ordered Ge0.5Sn0.5O2 (Cmmm) was studied in PBE, where its mean electron mass equals 0.16 electron masses.